First-principles data

Task: estimate the DD-PBE0 on HSE06 geometries result for the C_Si-Cu_i associate in α-quartz silica (charge +2, spin 1/2, about C1 symmetry, nucleus: O with 1 Si at 1.61 Å and 1 Cu at 1.80 Å, 1.8 Å from the atom with the most spin).
Answer: Fermi contact hyperfine coupling a_iso of ¹⁷O -19.0 MHz, electron–nuclear dipolar coupling constant T for ¹⁷O (A∥ = A_iso + 2T) -13.9 MHz and site spin magnetisation (Voronoi-cell integration) 0.073 electrons

Task: estimate the HSE06 result for W_Hf in monoclinic hafnium oxide [P21/c, monoclinic] (charge +1, spin 1/2, about C1 symmetry, nucleus: O with 1 W at 2.05 Å and 3 Hf at 2.18 to 2.29 Å, 2.05 Å from the atom with the most spin).
Answer: Fermi contact hyperfine coupling a_iso of ¹⁷O 0.78 MHz, electron–nuclear dipolar coupling constant T for ¹⁷O (A∥ = A_iso + 2T) -3.66 MHz, CQ(¹⁷O) -2.38 MHz, η 0.82, site spin magnetisation (Voronoi-cell integration) 0.025 electrons and Np↑ − Np↓ in the atom's PAW sphere 0.004 electrons

Task: estimate the DD-PBE0 on HSE06 geometries result for Cl on O's site next to interstitial H in alpha-Al2O3 [R-3c] (charge +1, spin 1/2, about C1 symmetry, nucleus: O with 4 Al at 1.86 to 2.00 Å and 1 H at 2.04 Å, 2.04 Å from the atom with the most spin, mean of 2 alike) (remark: this charge is never the stable one).
Answer: Fermi contact hyperfine coupling a_iso of ¹⁷O -42.5 MHz, electron–nuclear dipolar coupling constant T for ¹⁷O (A∥ = A_iso + 2T) -10.2 MHz, CQ(¹⁷O) 2.21 MHz and site spin magnetisation (Voronoi-cell integration) 0.056 electrons